First-principles data

With HSE06 hybrid DFT, we obtain for tetragonal Zr2PtCo3Si4 (P-4m2, No. 115) a heat of formation of -0.76 eV atom⁻¹.
Calculations on rutile NbO2 with HSE06 hybrid DFT (remark: doubtful: it includes the strain energy of another functional's geometry) yield a heat of formation of -2.64 eV atom⁻¹. Experimentally, it has a formation enthalpy of -797 kJ/mol (rutile type).
With HSE06 hybrid DFT, we obtain for orthorhombic Y2PtAl (Amm2, No. 38) (remark: doubtful: it includes the strain energy of another functional's geometry) a heat of formation of -0.95 eV atom⁻¹.
With r2SCAN meta-GGA, we obtain for orthorhombic Ta2Zn3Pt3 (Pmc21, No. 26) (superlattice with a 2 + 2 repeat) a heat of formation of -0.34 eV atom⁻¹.
Calculations on monoclinic Ir2Sn2SeS (Pc, No. 7) (superlattice with a 2 + 2 repeat) with DFT (PBEsol) yield a heat of formation of -0.47 eV atom⁻¹.
With r²SCAN-L, we obtain for WNi4 (Immm) (remark: doubtful: it includes the strain energy of another functional's geometry) a heat of formation of 0.02 eV atom⁻¹.
With MS2, we obtain for hexagonal MnMoIr6 (P-6m2, No. 187) (superlattice with a 1 + 1 repeat) (remark: doubtful: it includes the strain energy of another functional's geometry) a heat of formation of -0.24 eV atom⁻¹.
With DFT (PBEsol), we obtain for Cs2Tl2NiPdSe4 (Pmn21) (2 + 2 superlattice) a heat of formation of -0.56 eV atom⁻¹.
With r2SCAN meta-GGA, we obtain for monoclinic AgAuAl2 (Pm, No. 6) (superlattice with a 3 + 3 repeat) a heat of formation of -0.21 eV atom⁻¹.
With DFT (PBEsol), we obtain for Cr3N (P6322) a heat of formation of -0.39 eV atom⁻¹.
With DFT (PBEsol), we obtain for Sn2Ge2SPoTe2 (Fmm2) (1 + 1 superlattice) a heat of formation of -0.16 eV atom⁻¹.
With DFT (PBEsol), we obtain for tetragonal Ba2Mg4Au2ZnCd (P4mm, No. 99) (superlattice with a 2 + 2 repeat) a heat of formation of -0.39 eV atom⁻¹.
Calculations on monoclinic TaNbCr3Co (P2/m, No. 10) (superlattice with a 1 + 1 repeat) with SOGGA (remark: doubtful: it includes the strain energy of another functional's geometry) yield a heat of formation of -0.10 eV atom⁻¹.
Calculations on SrLiSbTe3 (P21/m) with HSE06 hybrid DFT yield a heat of formation of -0.93 eV atom⁻¹.
With PET-MAD-S 1.6 (machine-learned potential), we obtain for CuAu-ordered CuInSe2 a heat of formation of -0.55 eV atom⁻¹. In the lab, CuInSe2 (I-42d) shows a formation enthalpy of -200 kJ/mol.
Calculations on orthorhombic AgCu (Cmmm, No. 65) with PET-OMat-S (machine-learned potential) yield a heat of formation of 0.07 eV atom⁻¹.
With r2SCAN meta-GGA, we obtain for tetragonal La2Ir3NiP4 (P-4m2, No. 115) a heat of formation of -1.11 eV atom⁻¹.
With DFT (PBEsol), we obtain for tetragonal TlRbLi2Se2 (P4mm, No. 99) a heat of formation of -0.99 eV atom⁻¹.
Calculations on hexagonal NbIr3 (P63/mmc, No. 194) with MACE-MPA-0 (machine-learned potential) yield a heat of formation of -0.56 eV atom⁻¹.
With HSE06 hybrid DFT, we obtain for cubic Cu3AsS4 (P-43m, No. 215) (remark: doubtful: it includes the strain energy of another functional's geometry) a heat of formation of -0.25 eV atom⁻¹. When Cu3AsS4 (enargite, Pmn21) is measured, the formation enthalpy is -179 kJ/mol, or -0.2319 eV/atom (298.15 K).
With DFT (PBEsol), we obtain for Ag4InGa (C2/m) (2 + 2 superlattice) a heat of formation of -0.05 eV atom⁻¹.
With MACE-MPA-0 (machine-learned potential), we obtain for Ta2NiRh (Pmm2) (1 + 1 superlattice) a heat of formation of -0.31 eV atom⁻¹.
Calculations on ReGaSi (P4/nmm) with HSE06 hybrid DFT yield a heat of formation of -0.44 eV atom⁻¹.
Calculations on Ti2HfTaC2N2 (C2/m) (2 + 2 superlattice) with PET-OMAD-S (machine-learned potential) yield a heat of formation of -1.37 eV atom⁻¹.
With HSE06 hybrid DFT, we obtain for Cu6TiIn (Pmm2) (1 + 1 superlattice) a heat of formation of 0.00 eV atom⁻¹.
With DFT (PBEsol), we obtain for Cu2Sn (Pnma) a heat of formation of 0.06 eV atom⁻¹.
With MS0, we obtain for AgIn (Pnma) (remark: doubtful: it includes the strain energy of another functional's geometry) a heat of formation of -0.06 eV atom⁻¹.
With DFT (PBEsol), we obtain for cubic KBaP (F-43m, No. 216) a heat of formation of -0.69 eV atom⁻¹.
With LAK, we obtain for orthorhombic ZrTiTaVN2 (Pmm2, No. 25) (superlattice with a 1 + 1 repeat) (remark: doubtful: it includes the strain energy of another functional's geometry) a heat of formation of -1.18 eV atom⁻¹.
With r2SCAN meta-GGA, we obtain for tetragonal CsNaZn2As2 (P4mm, No. 99) a heat of formation of -0.52 eV atom⁻¹.
With WC, we obtain for orthorhombic Sr4CdInSi2 (Pmm2, No. 25) (superlattice with a 2 + 2 repeat) (remark: doubtful: it includes the strain energy of another functional's geometry) a heat of formation of -0.46 eV atom⁻¹.
With DFT-LDA, we obtain for tetragonal FePt4Pd3 (I4/mmm, No. 139) (remark: doubtful: it includes the strain energy of another functional's geometry) a heat of formation of -0.10 eV atom⁻¹.